{"compound": "Sb-site-doped InSb (F-43m) with 4.5×10²⁰ C atoms per cm³ (3.12% of that sublattice)", "system": "regular array of uncharged dopant atoms, r2SCAN+rVV10-optimized cell of the undoped host, spin-orbit effects omitted", "method": "TASK on r²SCAN geometries", "remark": "the same calculation in HSE06 missed its lab check", "rise of the absorption edge [eV]": 0.136, "optical effective mass of the holes [m_e]": 0.376, "unscreened plasma energy [eV]": 1.28}
{"compound": "In-site-doped InSb (F-43m) with 4.5×10²⁰ Si atoms per cm³ (3.12% of that sublattice)", "system": "regular array of uncharged dopant atoms, r2SCAN+rVV10-optimized cell of the undoped host, spin-orbit effects omitted", "method": "HSE06 on r²SCAN geometries", "remark": "this method missed its lab check", "rise of the absorption edge (undoped host with as many electrons in rigid bands) [eV]": 1.046, "optical effective mass (undoped host with as many electrons in rigid bands) [m_e]": 0.177, "unscreened plasma energy (undoped host with as many electrons in rigid bands) [eV]": 1.87}
{"compound": "In2O3:Br (Ia-3, [Br] = 4.8×10²⁰ cm⁻³, 1.04% of O sites)", "system": "periodic neutral impurities, r2SCAN lattice of the undoped host, spin-orbit coupling neglected", "method": "LAK on r²SCAN geometries", "remark": "the same calculation in HSE06 missed its lab check", "rise of the absorption edge (undoped host with as many electrons in rigid bands) [eV]": 0.821, "optical effective mass (undoped host with as many electrons in rigid bands) [m_e]": 0.335, "unscreened plasma energy (undoped host with as many electrons in rigid bands) [eV]": 1.40}
{"compound": "InSb (F-43m) with Mg on 3.12% of the In sites (4.5×10²⁰ cm⁻³)", "system": "periodic array of neutral dopants, at the undoped r2SCAN+rVV10 lattice, no spin-orbit coupling", "method": "LAK on r²SCAN geometries", "remark": "the same calculation in HSE06 missed its lab check", "rise of the absorption edge (undoped host with as many holes in rigid bands) [eV]": 0.399, "optical effective mass (undoped host with as many holes in rigid bands) [m_e]": 0.380, "unscreened plasma energy (undoped host with as many holes in rigid bands) [eV]": 1.28}
{"compound": "γ-InSe (R3m) with As on 6.25% of the Se sites (1.1×10²¹ cm⁻³)", "system": "bulk layered crystal, periodic array of neutral dopants, site beside 3 In (in its layer's lower half, along z), at the undoped r2SCAN+rVV10 lattice, site symmetry 3m, no spin-orbit coupling", "method": "LAK on r²SCAN+rVV10 geometries", "remark": "the same calculation in HSE06 missed its lab check; another form is close in energy, and other methods may prefer it", "rise of the absorption edge (undoped host with as many holes in rigid bands) [eV]": 0.878, "optical effective mass (undoped host with as many holes in rigid bands) [m_e]": 0.677, "unscreened plasma energy (undoped host with as many holes in rigid bands) [eV]": 1.47}
{"compound": "CdTe (F-43m) with Na on 6.25% of the Cd sites (9.0×10²⁰ cm⁻³)", "system": "periodic array of neutral dopants, at the undoped r2SCAN+rVV10 lattice, no spin-orbit coupling", "method": "r2SCAN", "remark": "the same calculation in HSE06 missed its lab check", "rise of the absorption edge (undoped host with as many holes in rigid bands) [eV]": 0.386, "optical effective mass (undoped host with as many holes in rigid bands) [m_e]": 0.637, "unscreened plasma energy (undoped host with as many holes in rigid bands) [eV]": 1.40}
{"compound": "InP (F-43m) with 6.25% of the In atoms replaced by Hg (1.2×10²¹ cm⁻³)", "system": "regular array of uncharged dopant atoms, r2SCAN+rVV10-optimized cell of the undoped host, spin-orbit effects omitted", "method": "r2SCAN", "remark": "the same calculation in HSE06 missed its lab check", "rise of the absorption edge [eV]": 0.361, "optical effective mass of the holes [m_e]": 0.534, "unscreened plasma energy [eV]": 1.78}
{"compound": "CdTe (F-43m) with Br on 6.25% of the Te sites (9.0×10²⁰ cm⁻³)", "system": "periodic array of neutral dopants, at the undoped r2SCAN+rVV10 lattice, no spin-orbit coupling", "method": "HSE06 on r²SCAN geometries", "remark": "this method missed its lab check", "rise of the absorption edge (undoped host with as many electrons in rigid bands) [eV]": 1.327, "optical effective mass (undoped host with as many electrons in rigid bands) [m_e]": 0.359, "unscreened plasma energy (undoped host with as many electrons in rigid bands) [eV]": 1.86}
{"compound": "substitutionally Mo-doped Zn2SnO4 (P4122) (6.25% of Zn sites, 1.5×10²¹ cm⁻³)", "system": "neutral dopant in a periodic supercell, site coordinated by 6 O, undoped r2SCAN lattice parameters, without SOC", "method": "TASK on r²SCAN geometries", "remark": "the same calculation in HSE06 missed its lab check", "rise of the absorption edge (undoped host with as many electrons in rigid bands) [eV]": 1.284, "optical effective mass (undoped host with as many electrons in rigid bands) [m_e]": 0.487, "unscreened plasma energy (undoped host with as many electrons in rigid bands) [eV]": 2.09}
{"compound": "InAs (F-43m) with 6.25% of the In atoms replaced by Hg (1.1×10²¹ cm⁻³)", "system": "regular array of uncharged dopant atoms, r2SCAN+rVV10-optimized cell of the undoped host, spin-orbit effects omitted", "method": "r2SCAN", "remark": "the same calculation in HSE06 missed its lab check", "rise of the absorption edge [eV]": 0.423, "optical effective mass of the holes [m_e]": 0.491, "unscreened plasma energy [eV]": 1.77}
{"compound": "Zn2SnO4 (P4122) with Al on 6.25% of the Zn sites (1.5×10²¹ cm⁻³)", "system": "periodic array of neutral dopants, site beside 6 O, at the undoped r2SCAN lattice, site symmetry 2, no spin-orbit coupling", "method": "HSE06 on r²SCAN geometries", "remark": "this method missed its lab check", "rise of the absorption edge (undoped host with as many electrons in rigid bands) [eV]": 1.384, "optical effective mass (undoped host with as many electrons in rigid bands) [m_e]": 0.454, "unscreened plasma energy (undoped host with as many electrons in rigid bands) [eV]": 2.17}
{"compound": "Al_Mg-doped MgZnO2 (Pmc21) at 12.5% site fraction, 2.6×10²¹ Al/cm³", "system": "ordered alloy supercell, periodic charge-neutral doping, pristine r2SCAN lattice constants, SOC not included", "method": "r2SCAN", "remark": "the same calculation in HSE06 missed its lab check", "rise of the absorption edge (undoped host with as many electrons in rigid bands) [eV]": 1.588, "optical effective mass (undoped host with as many electrons in rigid bands) [m_e]": 0.601, "unscreened plasma energy (undoped host with as many electrons in rigid bands) [eV]": 2.46}
{"compound": "GaAlAs2 (P-4m2) with Si on 1.56% of the As sites (3.4×10²⁰ cm⁻³)", "system": "ordered alloy, periodic array of neutral dopants, at the undoped r2SCAN lattice, no spin-orbit coupling", "method": "LAK on r²SCAN geometries", "remark": "the same calculation in HSE06 missed its lab check", "rise of the absorption edge [eV]": 0.091, "optical effective mass of the holes [m_e]": 0.517, "unscreened plasma energy [eV]": 0.955}
{"compound": "Zn2SnO4 (P4122) with Ta on 25% of the Sn sites (3.1×10²¹ cm⁻³)", "system": "periodic array of neutral dopants, at the undoped r2SCAN lattice, no spin-orbit coupling", "method": "LAK on r²SCAN geometries", "remark": "the same calculation in HSE06 missed its lab check", "rise of the absorption edge (undoped host with as many electrons in rigid bands) [eV]": 1.902, "optical effective mass (undoped host with as many electrons in rigid bands) [m_e]": 0.575, "unscreened plasma energy (undoped host with as many electrons in rigid bands) [eV]": 2.72}
{"compound": "GaAs (F-43m) with 6.25% of the As atoms replaced by Sn (1.4×10²¹ cm⁻³)", "system": "periodic neutral impurities, r2SCAN lattice of the undoped host, spin-orbit coupling neglected", "method": "TASK on r²SCAN geometries", "remark": "the same calculation in HSE06 missed its lab check", "rise of the absorption edge [eV]": 0.346}
{"compound": "Zn2SnO4 (P4122) with Ti on 3.12% of the Zn sites (7.7×10²⁰ cm⁻³)", "system": "periodic array of neutral dopants, site beside 6 O, at the undoped r2SCAN lattice, no spin-orbit coupling", "method": "r2SCAN", "remark": "the same calculation in HSE06 missed its lab check", "rise of the absorption edge (undoped host with as many electrons in rigid bands) [eV]": 0.963, "optical effective mass (undoped host with as many electrons in rigid bands) [m_e]": 0.399, "unscreened plasma energy (undoped host with as many electrons in rigid bands) [eV]": 1.63}